Calculated properties

aqueous conversion of [ZrF5(H2O)]⁻ (octahedral, singlet) to [ZrF5(H2O)2]⁻ (pentagonal bipyramidal, singlet), reaction balanced with liquid water
functional: r2SCAN-D4/SMD//B3LYP-D4 with no outer waters
remark: not checked against measurements
ΔG⦵ at 25 °C: 14.6 kJ/mol

the aqueous conversion of [Cu(C2H4NO2)(H2O)3]⁺ (square pyramidal, doublet, ligand bound by 1 O on N and 1 carbonyl O, protonated at amide N) to [Cu(C2H4NO2)(H2O)2]⁺ (square planar, doublet, ligand bound by 1 O on N and 1 carbonyl O, protonated at amide N), balanced by liquid water; ligand, in any protonation state: acetohydroxamate
functional: PBE0-D3(BJ)/SMD//B3LYP-D4 with no outer waters
remark: not checked against measurements
ΔG⦵ at 25 °C: 5.6 kJ/mol